DFT results

[r2SCAN] amorphous phase of In-Ga-Zn-O with 2:1:2 cation stoichiometry, Ga atom (bonded to 4 O; 2.49 Å from the defect) at interstitial H (charge -1; as a hydroxyl; nearest metals Zn at 2.4 Å, Ga at 2.5 Å, Ga at 2.6 Å, In at 2.8 Å and Ga at 2.8 Å) (remark: such values missed their lab check; a learned potential made the glass; the structure isn't a minimum in HSE06; it may ionize in a larger cell; metals trap two of the electrons, and in HSE06 such forms are almost never as stable as charge +1; includes a lasting rearrangement of the glass): quadrupole coupling C_Q of ⁷¹Ga = -12.5 MHz, field-gradient asymmetry η = 0.83
[HSE06 on r2SCAN geometries] Si(110) with a monolayer of H in on-top sites (one per top-layer Si), recoil ejection of H from the surface, H recoil perpendicular to and away from the surface, outermost site, 1 H–Si surface bond, cell area 1.25 nm², 0 K (remark: the same calculation in r2SCAN missed its lab check on differences between elements' cohesive energies): frozen-atom removal energy (to take neutral H far away with every atom frozen) = 3.48 eV